Crystal	Symmetry	System	Functional	Result
diamond-cubic Ge	Fd-3m	(001) surface, 4.3 Å film, hydrogen-capped	revPBE+D3(BJ)	VBM depth below vacuum 5.34 eV
orthorhombic CrI2	-	two-dimensional structure, 1 layer thick	r2SCAN+rVV10	electron affinity (EA) 4.34 eV